Simulation summary

crystal & case & theory & remark & result \\
\hline
one water molecule incorporated either molecularly or dissociatively (two OH) in amorphous InZnO of composition In:Zn = 2:1 & Fermi level at the conduction band minimum, against water vapour & HSE06 (relaxed in HSE06) & a learned potential made the glass; not checked against measurements, and a related check on crystals missed; without dispersion & standard deviation over sites beside voids of the formation energy (charge 0, as two hydroxyls) 0.52 eV; standard deviation over sites beside voids of the formation energy (charge 0, as a whole molecule) 0.31 eV \\
an interstitial N2 molecule in amorphous In-Ga-Zn oxide (In:Ga:Zn = 2:1:2) & Fermi level at the conduction band minimum, against N2 gas & HSE06 (relaxed in HSE06) & a learned potential made the glass; not checked against measurements; without dispersion & standard deviation over sites beside voids of the formation energy (charge 0) 0.45 eV \\
interstitial N2 molecule in a-GaZnO with Ga:Zn = 5:1 & EF = E_CBM, with respect to N2(g) & HSE06 (relaxed in HSE06) & a learned potential made the glass; not checked against measurements; without dispersion & standard deviation over sites beside voids of the formation energy (charge 0) 0.35 eV \\